When the aqueous cleavage of the Si-N bond of SiF3-NH2 (a cluster model of silicon nitride) by HF (3 further explicit waters, etchant at 1 mol/L, associative path) is calculated with ωB97M-V/C-PCM//B3LYP-D4 (remark: this method missed its lab check), the Gibbs energy of the fourth transition state relative to the separated reactants (Si-N breaks and 3 H transfers, 25 °C) is 1.7 kJ/mol and the Gibbs energy of the product complex relative to the separated reactants (25 °C) is -93.9 kJ/mol.
We ran ωB97X-D3(BJ) on gaseous GaCl2⁺ (singlet, cation of: gallium dichloride) and found that its Hirshfeld charge on the Ga atom is 0.89 e and its Hirshfeld charge on each Cl atom is 0.06 e.
We ran CCSD(T)//PBE0-D3(BJ) on the gas-phase reaction SeH(hmds) → SeH + hmds (hmds: bis(trimethylsilyl)amido) (remark: not checked against measurements) and found that its bond dissociation enthalpy at 298 K is 256.2 kJ/mol.
When the ligand exchange reaction [Sn(OH)6]²⁻ + Cl⁻ + H⁺ → [SnCl(OH)5]²⁻ + H2O in water is calculated with ωB97M-V/SMD//B3LYP-D4 with no outer waters and a literature proton hydration energy (remark: not checked against measurements, and ωB97M-V/SMD's mean absolute error on binding constants is 8.1 log units), the log10 of the equilibrium constant at 25 °C is 12.9 and the standard Gibbs energy of reaction at 25 °C is -73.6 kJ/mol.
We ran r2SCAN+rVV10 on wurtzite Al0.67Sc0.33N with Be on 2.08% of the cation sites and O on 2.08% of the anion sites (stress-free, one quasi-random Al31Sc16BeN47O cell, single domain) and found that its clamped-ion piezoelectric constant e33 is -0.51 C/m², its internal-strain part of the piezoelectric constant e33 is 3.08 C/m² and its clamped-ion elastic constant C33 is 362 GPa.
When CH2NH* → CH2N* + H* on Ru(10-11) is calculated with optB88-vdW//rev-vdW-DF2 (remark: the same calculation in rev-vdW-DF2 missed its lab check), the activation barrier from the adsorbed reactant is 1.16 eV and the energy of the transition state relative to the gas-phase reactant is -1.14 eV.
We ran transition-state theory on HSE06-D3(BJ)//r2SCAN+rVV10 on the ligand transfer O* + NbF5 → O-NbF4* + F*, which hands F to a top Zr atom (originally bonded to 6 O) on clean monoclinic ZrO2(-111) surface (1.33 nm² cell) (remark: not checked against measurements; a higher saddle may lie on the way) and found that its log10 of the rate constant of crossing the barrier in s⁻¹ (from the adsorbed state, 150 °C) is 7.4, its log10 of the rate constant of crossing the barrier in s⁻¹ (from the adsorbed state, 250 °C) is 8.4 and its log10 of the rate constant of crossing the barrier in s⁻¹ (from the adsorbed state, 350 °C) is 9.0.
When Ti adatom on a free-standing h-BN monolayer with a 21.8° 5-7 grain boundary with B-B bonds is calculated with rev-vdW-DF2 on r2SCAN+rVV10 geometries (remark: the same calculation in r2SCAN+rVV10 missed its lab check), the binding energy (at its deepest site, against the free atom, positive if bound) is 1.51 eV, the energy relative to the free atom (at the transition state for passing through) is 0.51 eV, the energy relative to an adatom on the pristine sheet (at its deepest site) is -0.60 eV and the energy relative to an adatom on the pristine sheet (at the transition state for passing through) is 1.42 eV.
When the gas-phase dissociation SnH2(OMe)2⁻ → SnH(OMe)2 + H⁻ is calculated with ωB97M-V//ωB97X-D3(BJ) (remark: not checked against measurements), the dissociation energy at 0 K is 2.71 eV.
We ran RPBE on Ir6 cluster on Ag(111) (lowest form found, unreacted with the surface) (remark: the same calculation in r2SCAN+rVV10 missed its lab check; rests on an intact structure that is metastable against reacting with the surface) and found that its energy to detach one atom as an isolated adatom is 3.01 eV.
We ran DFT-PBEsol on SiC [No. 186] (4H polytype, in compression along [10-10], other stresses relaxed) and found that its true compressive stress (at 12% compressive strain) is 56.4 GPa, its true compressive stress (at 14% compressive strain) is 62.0 GPa, its true compressive stress (at 16% compressive strain) is 64.1 GPa, its true compressive stress (at 18% compressive strain) is 63.2 GPa and its true compressive stress (at 20% compressive strain) is 54.2 GPa.
We ran DFT-r2SCAN on a Zn atom (bonded to 4 O; 3.56 Å from the defect) at an O vacancy (charge +2; the missing O was bonded to 1 In, 1 Ga and 2 Zn; nearest metals Zn at 1.7 Å, In at 2.3 Å, Ga at 2.5 Å, Zn at 3.1 Å and Zn at 3.3 Å) in amorphous mixed oxide of indium, gallium and zinc in the atomic proportions 1:1:2 (remark: such values missed their lab check; a learned potential made the glass; includes a lasting rearrangement of the glass) and found that its quadrupole coupling C_Q of ⁶⁷Zn is 17.9 MHz and its field-gradient asymmetry η is 0.54.
When the reaction O-H* + O-AlMe(OiPr)* → (O)2Al(OiPr)* + CH4 (later ligand exchange; following O-H* + AlMe2(OiPr) → O-AlMe(OiPr)* + CH4; the grafted Al is bonded to two O of the surface) on amorphous InGaZnO4 with 6.9 OH/nm² (1.16 nm² cell) is calculated with transition-state theory on RPBE//r2SCAN+rVV10 (remark: r2SCAN+rVV10 missed its lab check on barriers; one patch of a glass that a learned potential made), the log10 of the rate constant of crossing the barrier in s⁻¹ (100 °C) is -14.1, the log10 of the rate constant of crossing the barrier in s⁻¹ (200 °C) is -8.5, the log10 of the rate constant of crossing the barrier in s⁻¹ (300 °C) is -4.8 and the log10 of the rate constant of crossing the barrier in s⁻¹ (400 °C) is -2.3.
We ran r2SCAN+rVV10 on a vacuum-separated Hf0.5Zr0.5O2 (110) slab containing 8 cation planes and constructed from the non-centrosymmetric orthorhombic structure (space group Pca2_1) (polar axis c, Hf and Zr in alternate planes, 1×2 cell, bare) (remark: not checked against measurements) and found that its mean bond length of O bound to 2 cations (at the surface) is 2.00 Å, its mean Bader charge of O bound to 2 cations (at the surface) is -1.26 e, its mean bond length of O bound to 3 cations (at the surface) is 2.11 Å and its mean Bader charge of O bound to 3 cations (at the surface) is -1.31 e.
We ran LAK ΔSCF on r2SCAN geometries on an In atom (with a share of the trapped electrons; neighbours O at 2.16, 2.23, 2.37 and 2.38 Å; nearest metal In at 2.97 Å; 3.39 Å from the defect) at interstitial H (charge -1; as a hydroxyl; nearest metals In at 2.4 Å, Zn at 2.6 Å, In at 2.8 Å, In at 2.8 Å and In at 3.1 Å) in amorphous mixed oxide of indium, gallium and zinc in the atomic proportions 4:1:1 (remark: not checked against measurements; a learned potential made the glass; metals trap two of the electrons, and in HSE06 such forms are almost never as stable as charge +1; includes a lasting rearrangement of the glass; without the cell's charged background, about 0.2 eV higher per unit of positive charge) and found that its core-level In 3d binding-energy shift (relative to its element's mean in the defect-free film) is -0.27 eV.
When the first intermediate in the aqueous cleavage of the Ti-O bond of Ti(OH)3-OTi(OH)3 (a cluster model of TiO2) by HCl (3 further explicit waters, etchant at 1 mol/L, its parts already together, a path on which the metal first binds the new group; at this point: with the bond whole and a new group other than water on the metal) is calculated with B3LYP-D4/C-PCM, the Ti-O distance (bond to the leaving group) is 1.827 Å, the Ti-Cl distance (new bond) is 2.423 Å and the angle between the new bond and the bond to the leaving group is 159 degrees.